We ran HSE06 on r2SCAN geometries on an H atom (neighbours Ga at 1.53 Å (which has 3 O); nearest O at 2.53 and 2.57 Å) at an O vacancy holding one H (charge -1; as H on metal; the missing O was bonded to 1 In and 2 Ga; nearest metals Ga at 1.6 Å, In at 1.6 Å, Ga at 2.2 Å, In at 3.1 Å and Ga at 3.6 Å) in amorphous InGaZnO4 generated with a cooling rate of 3 K/ps (remark: such values missed their lab check, which had only other elements; a learned potential made the glass; metals trap two of the electrons, and in HSE06 such forms are almost never as stable as charge +1) and found that its quadrupole coupling C_Q of ²H is 0.090 MHz and its field-gradient asymmetry η is 0.03.